Computed values

Calculations on Ti4Pd2Si3Ge in Amm2 with PET-OMAD-S (machine-learned potential) yield a shear modulus (Hill average) of 86.08 GPa, a Young's modulus (Hill average) of 216.6 GPa, a highest zone-centre vibration of the computed cell of 455.4 cm⁻¹, an energy of mixing from Ti2PdSi2 and Ti2PdGe2 in the P4/mbm structure of 1.760 meV/atom, a Poisson's ratio (Hill average) of 0.258 and a longitudinal speed of sound in a polycrystal of 6.458 km/s.